HSE06 hybrid DFT predicts that a complex of a W dopant on a Hf site and an Al dopant on a Hf site in baddeleyite-type hafnia (charge -1, spin 1, about C1 symmetry, nucleus: W with 7 O at 2.04 to 2.20 Å, part of the defect and with the most spin) (remark: transition-metal guests' couplings missed their lab check; the orbital term is left out, and may be large; the isotropic part lacks core polarization; in a test radical the isotropic part was over 25% off the all-electron value) has an axial ¹⁸³W hyperfine coupling b (A∥ = a + 2b) of -9.55 MHz.
PBEsol on HSE06 geometries predicts that a complex of a missing In atom and a W dopant on an In site in bixbyite indium(III) oxide (Ia-3) (charge +1, spin 1/2, on the In site with 6 O at a mean 2.18 Å and the In site with 6 O at a mean 2.19 Å, about C1 symmetry, nucleus: W with 6 O at 1.78 to 2.15 Å, part of the defect, 5.44 Å from the atom with the most spin) (remark: transition-metal guests' couplings missed their lab check; this charge is never the stable one; the isotropic part lacks core polarization) has an axial ¹⁸³W hyperfine coupling b (A∥ = a + 2b) of 0.02 MHz.
DD-PBE0 on HSE06 geometries predicts that a complex of H in an interstitial position and a W dopant on a Hf site in HZO (HfZrO4) (Pc) (polar orthorhombic phase, Hf and Zr in alternate (001) planes, charge -1, spin 1, about C1 symmetry, nucleus: W with 1 H at 1.70 Å and 6 O at 2.05 to 2.20 Å, part of the defect and with the most spin) (remark: transition-metal guests' couplings missed their lab check; the orbital term is left out, and may be large; the isotropic part lacks core polarization) has an axial ¹⁸³W hyperfine coupling b (A∥ = a + 2b) of 12.4 MHz.
HSE06 hybrid DFT gives W at a substitutional site in germanium (Ge) (at the measured lattice, charge -1, spin 1/2, about D2d symmetry, nucleus: W with 4 Ge at 2.44 to 2.45 Å, part of the defect and with the most spin) (remark: transition-metal guests' couplings missed their lab check; the orbital term is left out, and may be large; the isotropic part lacks core polarization; in a test radical the isotropic part was over 25% off the all-electron value) an axial ¹⁸³W hyperfine coupling b (A∥ = a + 2b) of 18.4 MHz.